Simulation summary

When Al at the metal/ceramic-type coincidence boundary joining Ir(111) to the Si-terminated (111) face of 3C-SiC (area per solute 0.77 nm², supercell with 4:3 surface cells, rotation angle 30°, in-plane strains in SiC of 1.9% and 1.9%) is calculated with DFT-r2SCAN (remark: not checked against measurements; an idealized interface, with no sites tried inside the SiC; the conductor would break within itself first; includes a transfer of charge that parted faces wouldn't have), the free-surface segregation energy from a substitutional site in bulk Ir (negative if bound) (solute on the SiC fracture surface) is 0.41 eV.
When fcc Ir Σ9 (114)[1-10] symmetrical tilt grain boundary with O impurity (area per solute atom of 1.25 nm²) is calculated with DFT-r2SCAN (remark: not checked against measurements; the parted cell's thin grains changed as it relaxed), the free-surface segregation energy from a substitutional site in bulk Ir (negative if bound) (solute left where the cleavage finds it) is -2.79 eV.